Within r2SCAN+rVV10, BaCdSbF (P4/nmm, No. 129) is found to have a κ_lat along the lowest-conductivity axis (T = 300 K, r2SCAN+rVV10) of 1.77 W/m-K, a fractional contribution of intermode tunnelling to κ_ph at room temperature from the phonon Boltzmann equation in r2SCAN of 4 %, a mean fractional phonon linewidth ⟨Γ/ω⟩ at room temperature from vdW-corrected r²SCAN of 2.8 %, a ratio of the largest to the smallest principal lattice thermal conductivity at room temperature in r2SCAN with van der Waals interactions of 1.6, a Λ_50 at room temperature (phonon BTE, r2SCAN) of 31.4 nm and an average lattice thermal conductivity κ_L at room temperature without isotope scattering (Boltzmann transport equation, r2SCAN) of 2.51 W/m-K. Within r2SCAN+rVV10, Ca3PdO4 (Immm, No. 71) is found to have a κ_lat along the lowest-conductivity axis (T = 300 K, r2SCAN+rVV10) of 4.51 W/m-K, a fractional contribution of intermode tunnelling to κ_ph at room temperature from the phonon Boltzmann equation in r2SCAN of 8 %, a mean fractional phonon linewidth ⟨Γ/ω⟩ at room temperature from vdW-corrected r²SCAN of 3.0 %, a ratio of the largest to the smallest principal lattice thermal conductivity at room temperature in r2SCAN with van der Waals interactions of 1.4, a Λ_50 at room temperature (phonon BTE, r2SCAN) of 7.0 nm and an average lattice thermal conductivity κ_L at room temperature without isotope scattering (Boltzmann transport equation, r2SCAN) of 5.48 W/m-K.